Computed values

According to LDA, the (10-10) SrMg2Ag2Sn2 surface (R-3m) (6.8 Å thin film) has a density of states within about 0.2 eV of the Fermi level of 0.488 states/eV per atom.
At the PBEsol level, CoAl2Si2 (C2/m) shows a density of states within about 0.2 eV of the Fermi level of 0.296 states/eV per atom, a shear modulus (Hill average) of 62.12 GPa, a Young's modulus (Hill average) of 161.1 GPa, a Poisson's ratio (Hill average) of 0.297, a longitudinal speed of sound in a polycrystal of 7.309 km/s and a transverse speed of sound in a polycrystal of 3.928 km/s.
According to mBEEF, the (11-20) ScCrAs2 surface (R-3m) (7.5 Å thin film) has a density of states within about 0.2 eV of the Fermi level of 0.402 states/eV per atom, a spin polarisation near the Fermi level of 38.29 % and a largest spin moment on one atom of 3.555 μB.
According to r2SCAN-L, a thin film exposing the (001) face of Ir2Ni (~12 Å thick ({110} of the parent cubic lattice)) has a density of states within about 0.2 eV of the Fermi level of 1.470 states/eV per atom.
According to WC, the (100) LaSc2Rh9 surface (C2/m) (12.6 Å thin film) has a density of states within about 0.2 eV of the Fermi level of 1.029 states/eV per atom.
At the HSE06 level, a (110) film of Pd4AuCu (about 12 Å thick, with Ag for the outermost Au) shows a density of states within about 0.2 eV of the Fermi level of 0.547 states/eV per atom.
According to PBEsol, the (100) Ca4Sb2N surface (I4/mmm) (4.7 Å thin film) (remark: doubtful) has a density of states within about 0.2 eV of the Fermi level of 0.958 states/eV per atom.
At the vdW-DF3-opt2 level, a thin film exposing the (010) face of Sc3In2Se6 (around 12 Å in thickness, indices relative to the ordered structure's axes, outermost In exchanged for Bi) shows a density of states within about 0.2 eV of the Fermi level of 0.324 states/eV per atom.
According to N12, the (110) surface of V3W6Cr2 (C2/m) (12.7 Å film) has a density of states within about 0.2 eV of the Fermi level of 0.724 states/eV per atom.
At the PBEsol level, the (110) V2MoFe surface (Fm-3m) (8.3 Å thin film) shows a density of states within about 0.2 eV of the Fermi level of 0.935 states/eV per atom.
At the PBEsol level, a thin film exposing the (10-11) face of Pt2Sn5 (≈8-Å-thick layer) shows a density of states within about 0.2 eV of the Fermi level of 0.453 states/eV per atom.
At the r²SCAN level, the (11-20) surface of Zr2TaC2N (P3m1) (4.8 Å film) shows a density of states within about 0.2 eV of the Fermi level of 0.360 states/eV per atom.
According to PBEsol, the (0001) TaNb2Co9 surface (R-3m) (6.2 Å thin film) has a density of states within about 0.2 eV of the Fermi level of 1.098 states/eV per atom, a spin polarisation near the Fermi level of -68.02 % and a largest spin moment on one atom of 0.983 μB.
At the HSEsol level, CuInSn2 (P4/mmm) shows a density of states within about 0.2 eV of the Fermi level of 0.372 states/eV per atom.
At the PBEsol+SOC level, AgMnO2 (C2/m) (remark: not the ground state) shows a density of states within about 0.2 eV of the Fermi level of 0.075 states/eV per atom, a largest spin moment on one atom of 3.612 μB and a largest orbital moment on one atom, in size of 0.019 μB.
At the PBEsol level, a thin film exposing the (001) face of SrPtIn (roughly 14 angstroms thick, using the ordered phase's crystallographic axes) shows a density of states within about 0.2 eV of the Fermi level of 0.497 states/eV per atom.